Computed values

compound, symmetry, case, theory, remark, highest zone-center phonon [cm⁻¹]
Sc6CoNi3Zn2, "I4mm, tetragonal", "under biaxial strain of +1.6% in the (001) plane, other dimensions fixed", r2SCAN meta-GGA, without LO-TO splitting, 269